| formula | theory | remark | thermodynamic threshold (T = 0 K) [eV] |
|---|---|---|---|
| dissociative ionization of gaseous ZnFI into ZnF + I⁺ + 2 e⁻ by electron impact | ωB97M-V//ωB97X-D3(BJ) | not checked against measurements | 13.51 |